First-principles data

## NiIn4Nb5O20 (P2/c)
DFT (r2SCAN) results
E_form: -2.40 eV per atom

## Mn2FeRh4Sb (I4_1/amd)
DFT (r2SCAN) results
largest atomic magnetic moment: 3.99 μ_B
spontaneous magnetization: 1.48 T
modulus of the electron spin polarization P(EF): 23 %
energy gain of the FM state over the most stable alternative spin configuration: 29 meV per magnetic atom

## Sc3HfOs8 (P3m1), (10-13) surface
DFT (r2SCAN) results
surface energy γ: 2.64 J m⁻²

## BaZr4N6 (C2/c), interstitial He
DFT (r2SCAN) results
He binding energy (one added atom): -0.14 eV
partial atomic volume of a single added He atom: 0.6 Å³
net cell magnetic moment change ΔM for one added He atom: 0.00 μ_B

## Ti8IrPt7Ge8 (Imm2)
DFT (r2SCAN) results
theoretical density: 10.10 g cm⁻³
E_compound − E_competing phases: 152 meV atom⁻¹
atomisation energy per atom: 5.61 eV per atom
DOS at the Fermi level: 0.15 per eV per atom

## Ni3Pt5 (Im-3m)
DFT (r2SCAN) results
average volume per atom: 13.8 Å3/atom

## Cs4NaSnWO3F9 (R3m)
derived from HSE06, and from the study of self-trapping (r2SCAN, with the carrier's self-interaction removed), with any spin-orbit correction results
calculated Eg (incl. any SOC shift) − small electron polaron level depth: 1.46 eV

## D019 WIr3 (P63/mmc)
DFT (r2SCAN) results
compression modulus: 382 GPa

## Mg2ZrTiN4 (P2/m), (111) face, slab: large
the study of adsorption in HSE06 (starting from r2SCAN+rVV10's structures) results
CO adsorption energy (HSE06): -0.81 eV

## Sr2Mg3AgAs4 (P3m1)
DFT (r2SCAN) results
compression modulus: 53 GPa

## K2Co3Ga13 (Pmma), (001) face, no spin
DFT-PBEsol results
surface energy γ: 0.37 J m⁻²

## BeCoAlO4 (P4_122), (001) face, no spin
DFT (r2SCAN) results
surface energy γ: 1.78 J m⁻²

## GaCrV3MoO9 (P321)
hybrid DFT (HSE06) results
calculated minimum direct energy gap: 2.12 eV
theoretical density: 5.61 g cm⁻³

## YSn4Te2 (P-3m1)
DFT-PBEsol results
E_form: -0.45 eV per atom

## Sr2Cd2P2Se (R-3m)
DD-RSH-CAM with spin-orbit coupling results
calculated bandgap: 2.06 eV

## Ra4GeTe2 (I-42d)
r2SCAN+rVV10 results
calculated bandgap: 0.79 eV